Simulation summary

Ni occupying Ti sites at the (011) twin plane in C54 TiSi2, 0.88 solute atoms per nm², with a the shortest axis and c the longest | PBEsol (remark: not checked against measurements) | ΔE_seg, most stable site, referenced to the like site in bulk TiSi2 (negative for binding): -0.03 eV